{"compound": "Ge2Si3", "space_group": "I-4m2, no. 119", "method": "HSE06", "calculated widest gap near the Fermi level [eV]": 0.981, "calculated gap between filled and empty levels [eV]": 0.981}
{"compound": "CdHg3ZnSe5", "space_group": "Imm2, no. 44", "method": "HSE06", "calculated widest gap near the Fermi level [eV]": 0.515, "calculated gap between filled and empty levels [eV]": 0.515}